First-principles data

DFT (r2SCAN) predicts that the point defect V_Rh⁰ (site 2 of 3) in La2Rh4AuAs3 (lanthanum rhodium gold arsenide) [#115] (30-atom cell) has an average nearest-neighbor outward relaxation at the defect site of -0.097 Å and a maximum host-atom displacement of 0.293 Å.